diamond cubic Si (Fd-3m), interstitial Y, charge +2, spin 1/2, about C3v symmetry, nucleus: Si with 4 Si at 2.34 to 2.36 Å, 4.58 Å from the atom with the most spin, mean of 3 alike by hybrid DFT (HSE06) (remark: rough, as it's sensitive to the k-mesh; the isotropic part lacks core polarization) → isotropic hyperfine constant a(²⁹Si) -11.4 MHz, anisotropic ²⁹Si hyperfine constant b (A∥ = a + 2b) -0.32 MHz